| formula | system | theory | remark | effective coordination of O atoms | average length of bonds to O [Å] |
|---|---|---|---|---|---|
| P21/c monoclinic phase of Hf₀.₅Zr₀.₅O₂ with Gd dopants at 6.25% of cation sites and charge-neutralizing O vacancies at 1.56% of sites | fully relaxed Hf₁₅Zr₁₅Gd₂O₆₃ supercell, one special quasi-random structure | r2SCAN+rVV10 | - | 3.4 | 2.138 |
| t-phase ZrO₂ (space group P42/nmc) with 3.12 cation% La and 3.12 cation% Ta | fully relaxed Zr₃₀LaTaO₆₄ supercell, one special quasi-random structure | r2SCAN+rVV10 | - | 3.2 | 2.150 |
| antipolar Pbca phase of HfO₂ with La and Nb substituted on 12.5% and 12.5% of the cation sites, respectively | fully relaxed Hf₂₄La₄Nb₄O₆₄ supercell, one special quasi-random structure | r2SCAN+rVV10 | - | 3.2 | 2.134 |
| Hf₀.₅Zr₀.₅O₂ (polar orthorhombic Pca2₁) doped with Ga on 6.25% of the cation sublattice and charge-balanced by vacancies on 1.56% of O sites | epitaxially strained to the (001) plane of the polar phase at 0% biaxial strain, in its own lowest-energy orientation, single Hf₁₅Zr₁₅Ga₂O₆₃ SQS | r2SCAN+rVV10 | - | 3.3 | 2.122 |
| wurtzite-type Zn₀.₆₇Mg₀.₃₃O containing Y at 4.17% of cation sites and charge-balancing cation vacancies at 2.08% of cation sites | fully relaxed Zn₂₉Mg₁₆Y₂O₄₈ supercell, one special quasi-random structure | r2SCAN+rVV10 | - | 3.9 | 1.976 |
| monoclinic ZrO₂, space group P21/c, with La on 6.25% and Ta on 6.25% of cation sites | epitaxially strained to the (001) plane of the polar phase at 0% biaxial strain, in its own lowest-energy orientation, single Zr₂₈La₂Ta₂O₆₄ SQS | r2SCAN+rVV10 | - | 3.3 | 2.141 |
| tetragonal (P42/nmc) ZrO2 with Si on 6.25% of the cation sites and Sn on 6.25% of the cation sites | stress-free, one quasi-random Zr28Si2Sn2O64 cell | r2SCAN+rVV10 | the tetragonal cell is distorted, and is tetragonal only on average | 2.9 | 2.073 |
| Hf₀.₅Zr₀.₅O₂ (polar orthorhombic Pca2₁) doped with Be on 3.12% of the cation sublattice and charge-balanced by vacancies on 1.56% of O sites | (111)-oriented film at -2% biaxial strain, single Zr₁₆Hf₁₅BeO₆₃ special quasirandom structure | r2SCAN+rVV10 | - | 3.3 | 2.103 |
| monoclinic (P21/c) HfO2 with La on 6.25% of the cation sites and Nb on 6.25% of the cation sites | clamped to the polar phase's (001) plane at 0% biaxial strain, in its own lowest orientation, one quasi-random Hf28La2Nb2O64 cell | r2SCAN+rVV10 | - | 3.3 | 2.127 |
| P42/nmc tetragonal Hf₀.₅Zr₀.₅O₂ containing 6.25% cerium on the metal sites | fully relaxed Hf₁₅Zr₁₅Ce₂O₆₄ supercell, one special quasi-random structure | r2SCAN+rVV10 | - | 3.3 | 2.158 |
| monoclinic (P21/c) ZrO2 with Gd on 6.25% of the cation sites, Ga on 6.25% of the cation sites and compensating vacancies on 3.12% of the O sites | stress-free, one quasi-random Zr28Gd2Ga2O62 cell | r2SCAN+rVV10 | - | 3.3 | 2.131 |
| P21/c HfO₂ co-doped with 12.5% Gd and 6.25% Ge on the cation sublattice, charge-compensated by vacancies on 3.12% of O sites | fully relaxed Hf₂₆Gd₄Ge₂O₆₂ supercell, one special quasi-random structure | r2SCAN+rVV10 | a more distorted form of the stress-free monoclinic phase is lower | 3.2 | 2.106 |
| Li/Sc co-substituted ZnO in the layered hexagonal phase, kept flat, with cation-site fractions of 25% and 25%, respectively | fully relaxed Zn₂₄Li₁₂Sc₁₂O₄₈ supercell, one special quasi-random structure | r2SCAN+rVV10 | - | 4.4 | 2.036 |
| P21/c monoclinic phase of Hf₀.₅Zr₀.₅O₂ with Y dopants at 6.25% of cation sites and charge-neutralizing O vacancies at 1.56% of sites | epitaxially strained to the (111) plane of the polar phase at +1% biaxial strain, in its own lowest-energy orientation, single Hf₁₅Zr₁₅Y₂O₆₃ SQS | r2SCAN+rVV10 | the monoclinic phase is strongly distorted | 3.1 | 2.132 |
| P21/c monoclinic phase of Hf₀.₅Zr₀.₅O₂ with Mg dopants at 6.25% of cation sites and charge-neutralizing O vacancies at 3.12% of sites | epitaxially strained to the (111) plane of the polar phase at +2% biaxial strain, in its own lowest-energy orientation, single Hf₁₅Zr₁₅Mg₂O₆₂ SQS | r2SCAN+rVV10 | - | 3.4 | 2.124 |
| antipolar orthorhombic (Pbca) ZrO2 with Al on 12.5% of the cation sites, Si on 6.25% of the cation sites and compensating vacancies on 3.12% of the O sites | stress-free, one quasi-random Zr26Al4Si2O62 cell | r2SCAN+rVV10 | - | 3.0 | 2.045 |